Simulation summary

When a tetragonal ordered SnTe0.2Se0.8(100) slab (space group I4) (terminated by half a layer of SnTe, with SnSe beneath, from the bulk band edges) is calculated with r2SCAN+rVV10, the electron affinity is 3.9 eV.
When Na interstitial migration in ordered ferroelectric Hf0.5Zr0.5O2 (q=+1) is calculated with RPA+ on HSE06's orbitals (remark: this method missed its lab check), the migration barrier along [1 0 0] is 2.16 eV.